When MoAl5 (space group P6322) (-2% uniaxial strain along [0001]) is calculated with r2SCAN meta-GGA, the density of states N(E) averaged over approximately EF ± 0.4 eV is 0.183 states/eV per atom, the E_strain is 5.359 meV per atom and the σ_uniaxial (tensile > 0) is -5.807 GPa.
When NbMo2N3 (space group P-3m1) is calculated with r2SCAN meta-GGA, the density of states N(E) averaged over approximately EF ± 0.4 eV is 0.429 states/eV per atom.
We ran rVV10 on Zn6As3BrCl2 (space group P31m) (on the lattice of Zn6P3BrCl2) and found that its density of states N(E) averaged over approximately EF ± 0.4 eV is 0.116 states/eV per atom.
When simple cubic antimony is calculated with r2SCAN meta-GGA (remark: doubtful), the density of states N(E) averaged over approximately EF ± 0.4 eV is 0.537 states/eV per atom.
When Co4B3 (space group C2/c) (at 7.5 GPa) is calculated with DFT (PBEsol) (remark: doubtful: the average over energy may be far from the value at the Fermi level itself, and can even change the other way), the density of states N(E) averaged over approximately EF ± 0.4 eV is 0.903 states/eV per atom.
We ran DFT (PBE) on orthorhombic zirconium ruthenium phosphide (+1% uniaxial strain along [001]) and found that its density of states N(E) averaged over approximately EF ± 0.4 eV is 0.567 states/eV per atom.
We ran DFT-LDA on MnAl4 (space group Im-3m) (on the lattice of MnGa4) (remark: doubtful) and found that its density of states N(E) averaged over approximately EF ± 0.4 eV is 0.529 states/eV per atom.
When PdSbI (space group Pca21) (-4.5% biaxial strain in the (001) plane) is calculated with PBE+D3(BJ), the density of states N(E) averaged over approximately EF ± 0.4 eV is 0.479 states/eV per atom and the mean in-plane stress (negative in compression) is -3.626 GPa.
We ran DFT (PBEsol) on Mn2Fe2Co10NiPd (space group I4/mmm) (+1% biaxial strain in the (001) plane) and found that its density of states N(E) averaged over approximately EF ± 0.4 eV is 1.360 states/eV per atom, its spin polarization near EF is -5.95 %, its maximum site-projected spin moment is 2.702 μ_B, its E_strain is 1.711 meV per atom and its mean in-plane stress (negative in compression) is 2.713 GPa.
When W6ZnSiSe6 (space group P-6) is calculated with r2SCAN meta-GGA, the density of states N(E) averaged over approximately EF ± 0.4 eV is 0.297 states/eV per atom.
We ran PBE+D3(BJ) on Nb2Re2Se7Te (space group Pm) and found that its density of states N(E) averaged over approximately EF ± 0.4 eV is 0.524 states/eV per atom.
When Fe2CoPtNi8 (space group Amm2) (-2.4% uniaxial strain along [001]) is calculated with DFT (PBEsol), the density of states N(E) averaged over approximately EF ± 0.4 eV is 1.069 states/eV per atom, the spin polarization near EF is -49.83 %, the maximum site-projected spin moment is 2.764 μ_B, the E_strain is 6.044 meV per atom and the σ_uniaxial (tensile > 0) is -7.552 GPa.
We ran DFT (PBEsol) on Ni5AuZn6 (space group Pmmm) and found that its density of states N(E) averaged over approximately EF ± 0.4 eV is 0.347 states/eV per atom.
When Ti5Ge3 (space group P63/mcm) (-3% uniaxial strain along [1-100], other dimensions held) is calculated with DFT (PBE), the density of states N(E) averaged over approximately EF ± 0.4 eV is 0.713 states/eV per atom.
We ran LAK on Zn6B2C3O3 (space group Pmm2) and found that its density of states N(E) averaged over approximately EF ± 0.4 eV is 0.168 states/eV per atom.
When Cs2ScTa2O8 (space group P4/mmm) (on the lattice of Cs2LaTa2O8) is calculated with DFT (PBE) (remark: doubtful), the density of states N(E) averaged over approximately EF ± 0.4 eV is 0.383 states/eV per atom.
When Sn5Zn3S7Se (space group P3m1) (on the lattice of Cd5Zn3S7Se) is calculated with DFT (PBE), the density of states N(E) averaged over approximately EF ± 0.4 eV is 0.212 states/eV per atom.
When MnFeNi2 (space group Pmmm) (+1% biaxial strain in the (001) plane) is calculated with AM05, the density of states N(E) averaged over approximately EF ± 0.4 eV is 0.972 states/eV per atom and the maximum site-projected spin moment is 2.887 μ_B.
When iron monoantimonide (space group Cmcm) is calculated with PW91, the density of states N(E) averaged over approximately EF ± 0.4 eV is 0.916 states/eV per atom and the maximum site-projected spin moment is 2.112 μ_B.
We ran r2SCAN meta-GGA on CsRbOs4O12 (space group I-4m2) (-3% biaxial strain in the (001) plane) and found that its density of states N(E) averaged over approximately EF ± 0.4 eV is 0.481 states/eV per atom.
We ran DFT (PBEsol) on ReTeMo2O12 (space group I4mm) (remark: doubtful) and found that its density of states N(E) averaged over approximately EF ± 0.4 eV is 0.222 states/eV per atom.
We ran r2SCAN meta-GGA on V2TaNbO8 (space group Immm) (no spin) (remark: doubtful) and found that its density of states N(E) averaged over approximately EF ± 0.4 eV is 0.855 states/eV per atom.
When MoZrCrN3 (space group P3m1) is calculated with DFT (PBE) (remark: not the ground state), the density of states N(E) averaged over approximately EF ± 0.4 eV is 0.480 states/eV per atom and the maximum site-projected spin moment is 2.096 μ_B.
We ran DFT-LDA on NiAgIn2 (space group P2/m) and found that its density of states N(E) averaged over approximately EF ± 0.4 eV is 0.375 states/eV per atom.